Calculated properties

tetragonal ordered Cd0.25Zn0.75O in #115 by MACE-MPA-0+D3(BJ) (machine-learned potential) -> modulus of rigidity (Hill average) 30.19 GPa, E_VRH 83.64 GPa, second-order elastic constant C11 181.6 GPa, second-order elastic constant C12 71.73 GPa, second-order elastic constant C13 111.0 GPa, second-order elastic constant C33 142.3 GPa